Calculated properties

C5H7S2Cl (space group P2_1/m), window: 350 800 by r2SCAN+D4 -> wavenumber of the most intense Raman band in the 350–800 cm⁻¹ region 515 1/cm, absolute Raman efficiency of the dominant line in the 350–800 cm⁻¹ window 1068.0 10⁻⁹ per cm and steradian, differential Raman cross-section per unit volume summed over all non-LO lines between 350 and 800 cm⁻¹ 1517.8 10⁻⁹ per cm and steradian, area of the dominant Raman band in the 350–800 cm⁻¹ window normalised to the whole-spectrum area 22 %, highest Γ-point phonon frequency without LO–TO splitting 3178 1/cm